Task: estimate the r2SCAN result for a neutral Ga vacancy (V<sub>Ga</sub>) in CuAu-type InGaAs<sub>2</sub> (32-atom cell, from the pure elements).
Answer: energy of formation 3.78 eV

Q: What does PBE give for a neutral In vacancy (V<sub>In</sub>) in AlIn<sub>2</sub>GaO<sub>6</sub> [P-6m2] (40-atom cell, from the pure elements)?
A: The energy of formation is 8.38 eV.

Task: estimate the SevenNet-0 (machine-learned potential) result for neutral antisite Cr on the Nb sublattice (Cr<sub>Nb</sub>) (site 2 of 2) in CrNb<sub>3</sub>S<sub>6</sub> [P6<sub>3</sub>22] (40-atom cell, from the pure elements).
Answer: energy of formation 2.05 eV

Q: What does rev-vdW-DF2 give for neutral antisite Se on the Sn sublattice (Se<sub>Sn</sub>) (site 4 of 4) in Sn<sub>4</sub>S<sub>7</sub>Se [P1] (24-atom cell, from the pure elements)?
A: The energy of formation is 1.95 eV.

Q: What does PBE give for neutral Li in an interstitial position (Li<sub>i</sub>) in AlAs (32-atom cell, As-rich)?
A: The energy of formation is 0.50 eV.

Task: estimate the SCAN result for a neutral Co vacancy (V<sub>Co</sub>) in CoNiCu [I4mm] (27-atom cell, from the pure elements) (remark: doubtful: it includes the strain energy of another functional's geometry).
Answer: energy of formation 1.34 eV

Q: What does r²SCAN+D3(BJ) give for a neutral Ga vacancy (site 1 of 8) in Ga4Se3S [P3m1] (48-atom cell, from the pure elements)?
A: The energy of formation is 2.67 eV.

Task: estimate the PW91 result for neutral antisite Al on the As sublattice (Al<sub>As</sub>) in GaAlAsSb [R3m] (28-atom cell, from the pure elements) (remark: doubtful: it includes the strain energy of another functional's geometry).
Answer: energy of formation 2.64 eV

Task: estimate the r²SCAN+SOC result for a neutral Cd interstitial in Cd3HgZn4Se8 [R3m] (32-atom cell, from the pure elements) (remark: doubtful: it includes the strain energy of another functional's geometry).
Answer: energy of formation 1.20 eV

Q: What does PET-OMAD-S (machine-learned potential) give for a neutral Ti-on-W antisite in TiNbW2Al12 [I4/mmm] (32-atom cell, from the pure elements)?
A: The energy of formation is -1.23 eV.

Task: estimate the PET-MAD-S 1.6 (machine-learned potential) result for neutral antisite Ta on the Sn sublattice (Ta<sub>Sn</sub>) in TaSnS<sub>4</sub> [P2/m] (24-atom cell, from the pure elements) (remark: doubtful: it includes the strain energy of another functional's geometry).
Answer: energy of formation -1.84 eV

Q: What does rev-vdW-DF2 give for a neutral Te vacancy (V<sub>Te</sub>) (next to 6 Ge) in ScGe<sub>2</sub>SbTe<sub>5</sub> [P3m1] (36-atom cell, from the pure elements)?
A: The energy of formation is 2.44 eV.